ordered Mg0.5Zn0.5O (space group C2/m, No. 12) by rigid-ion Morse (force field) → mean atomic volume 9.3 Å³ per atom
ScAlO3 (space group Imma, No. 74), cell parameters taken from LuAlO3 by AM05 → calculated band-gap energy 3.23 eV
AuGaS2 (space group R-3m, No. 166) by PBEsol → harmonic mean of the directional hole effective masses 0.532 m₀
Na2Zn (space group I4/mcm) by MACE-MPA-0 (machine-learned potential) (remark: doubtful: it relaxed to a cell whose proportions differ from the given one's by over 8%) → second-order elastic constant C44 8.40 GPa